amorphous Ga2O3, O atom (bonded to 3 Ga; 3.50 Å from the defect) at interstitial H (charge -1; as a hydroxyl; nearest metals Ga at 2.4 Å, Ga at 2.6 Å, Ga at 2.7 Å, Ga at 2.8 Å and Ga at 2.9 Å) by HSE06 on r²SCAN geometries (remark: such values missed their lab check; a learned potential made the glass; metals trap two of the electrons, and in HSE06 such forms are almost never as stable as charge +1; includes a lasting rearrangement of the glass) -> C_Q (e²qQ/h) of ¹⁷O 5.76 MHz
amorphous InGaZnO4 cooled from the melt at 3 K/ps, O atom (bonded to 2 In, 1 Ga and 1 Zn at 2.01 to 2.26 Å), quenched sample no. 3, free of defects by r²SCAN with semicore states (remark: such values missed their lab check; a learned potential made the glass) -> C_Q (e²qQ/h) of ¹⁷O -2.21 MHz
a-InGaZnO (In:Ga:Zn = 1:3:2), O atom (neighbours Ga at 1.83 Å (which has 4 O), Ga at 1.85 Å (4 O), Zn at 1.94 Å (5 O); 2.35 Å from the defect) at interstitial H (charge -1; as H on metal; nearest metals Zn at 1.6 Å, In at 2.1 Å, Ga at 2.4 Å, Ga at 3.1 Å and Ga at 3.2 Å) by DFT (r2SCAN) (remark: such values missed their lab check; a learned potential made the glass; usually not the lowest form at this charge; includes a lasting rearrangement of the glass) -> C_Q (e²qQ/h) of ¹⁷O 4.72 MHz, η_Q 0.85
a-In-Ga-O (cation ratio In:Ga = 2:1), O atom (bonded to 3 In and 1 Ga at 1.93 to 2.45 Å), quenched sample no. 2, free of defects by r²SCAN with semicore states (remark: such values missed their lab check; a learned potential made the glass) -> C_Q (e²qQ/h) of ¹⁷O 3.49 MHz